Computed values

According to DFT (PBEsol), TiTaO4 (Cmm2) has a maximum local moment m$_{max}$ of 0.31 Bohr magnetons, a magnetization of 0.03 T and a magnitude of the spin polarisation P at the Fermi energy of 50 %.

At the r2SCAN+U level, Pb$_{2}$FeNbO$_{6}$ (I4mm) shows a maximum local moment m$_{max}$ of 3.82 Bohr magnetons, a magnetization of 0.00 T and an energy advantage of parallel spin alignment over the best alternative arrangement of -10 meV per magnetic atom. In the lab, PbFe0.5Nb0.5O3 (alloy, rhombohedral perovskite, R3) shows an ordered moment of 0.8 μB (polycrystal, for Fe, 77 K, neutron diffraction).

At the r2SCAN+U+rVV10 level, BeTiCl$_{4}$ (Cmcm) shows a maximum local moment m$_{max}$ of 1.54 Bohr magnetons, a magnetization of 0.00 T and an energy advantage of parallel spin alignment over the best alternative arrangement of -29.9 meV per magnetic atom.

At the r2SCAN+U level, Mg2CrTa2O8 (P-1) shows a maximum local moment m$_{max}$ of 3.07 Bohr magnetons, a magnetization of 0.00 T and an energy advantage of parallel spin alignment over the best alternative arrangement of -26 meV per magnetic atom.

According to r2SCAN meta-GGA, Mn$_{4}$Al$_{3}$Si$_{5}$ (C2) has a maximum local moment m$_{max}$ of 1.54 Bohr magnetons, a magnetization of 0.00 T and an energy advantage of parallel spin alignment over the best alternative arrangement of -75.9 meV per magnetic atom.

At the r2SCAN meta-GGA level, Li$_{3}$Ni$_{7}$TiO$_{11}$ (P1) shows a maximum local moment m$_{max}$ of 1.58 Bohr magnetons, a magnetization of 0.00 T and an energy advantage of parallel spin alignment over the best alternative arrangement of -70 meV per magnetic atom.

According to r2SCAN+U, Ni$_{10}$Si$_{2}$AsO$_{16}$ (R$\bar{3}$m) (remark: the magnetic order is undecided) has a maximum local moment m$_{max}$ of 1.68 Bohr magnetons, a magnetization of 0.31 T, a magnitude of the spin polarisation P at the Fermi energy of 0.00 % and an energy advantage of parallel spin alignment over the best alternative arrangement of -34 meV per magnetic atom.

According to r2SCAN+U, LaMoO$_{3}$ (Pnma) has a maximum local moment m$_{max}$ of 1.67 Bohr magnetons, a magnetization of 0.00 T and an energy advantage of parallel spin alignment over the best alternative arrangement of -89.4 meV per magnetic atom.